First-principles data

* AlCuPt2(100) (I4/mmm), 4.0 Å slab: r²SCAN DOS near EF (about ±0.2 eV) 0.353 states/eV per atom
* MgHf3Pt2 (Pmc21), (110) surface, 7.8 Å film: MS1 DOS near EF (about ±0.2 eV) 0.829 states/eV per atom
* In3Pd2Sc3(10-10) (P-62m), 19.2 Å slab: HSE DOS near EF (about ±0.2 eV) 0.528 states/eV per atom
* Co3Rh2(10-11) (R-3m), 4.5 Å slab: PBEsol+SOC DOS near EF (about ±0.2 eV) 1.593 states/eV per atom, largest on-site spin moment 1.935 μ_B, maximum on-site orbital magnetic moment (absolute value) 0.105 μ_B
* AuGa3Sc4(110) (P4/mmm), 9.4 Å slab: r²SCAN DOS near EF (about ±0.2 eV) 0.762 states/eV per atom
* W4AlSe8 (F-43m), (001) surface, 10.1 Å film: GGA-PBEsol DOS near EF (about ±0.2 eV) 0.367 states/eV per atom
* FeGa4Rh5 (P4/mmm): r2SCAN+rVV10 DOS near EF (about ±0.2 eV) 0.373 states/eV per atom, DOS spin polarization near EF -24.33 %, largest on-site spin moment 3.421 μ_B
* GePdTi(11-20) (P63mc), 8.4 Å slab: r²SCAN (remark: doubtful: the average over energy may be far from the value at the Fermi level itself, and can even change the other way) DOS near EF (about ±0.2 eV) 0.619 states/eV per atom
* AlCoLa (C2/m): WC DOS near EF (about ±0.2 eV) 0.696 states/eV per atom
* Ag2GaInY4(11-20) (R-3m), 5.1 Å slab: HSE DOS near EF (about ±0.2 eV) 0.648 states/eV per atom
* CrFeSiV(110) (F-43m), 8.0 Å slab: rMS-RPBEl (remark: doubtful) DOS near EF (about ±0.2 eV) 0.571 states/eV per atom, DOS spin polarization near EF -39.58 %, largest on-site spin moment 2.774 μ_B
* Bi2NiPt (P-3m1): r2SCAN+rVV10 DOS near EF (about ±0.2 eV) 0.526 states/eV per atom, average band velocity magnitude at EF 7.619 10⁵ m/s
* Mo2NbW (Immm): GGA-PBEsol DOS near EF (about ±0.2 eV) 0.451 states/eV per atom, average band velocity magnitude at EF 7.656 10⁵ m/s
* Cu2In5Sr(001) (C2/m), 12.1 Å slab: BEEF-vdW DOS near EF (about ±0.2 eV) 0.419 states/eV per atom
* CuGe2Mg2Ni, (010) surface slab, t_film ≈ 12 Å, surface ∥ parent {001}_tet: GGA-PBEsol DOS near EF (about ±0.2 eV) 0.541 states/eV per atom
* InLa2Zn (P4/mmm): vdW-DF2 DOS near EF (about ±0.2 eV) 1.006 states/eV per atom, average band velocity magnitude at EF 2.644 10⁵ m/s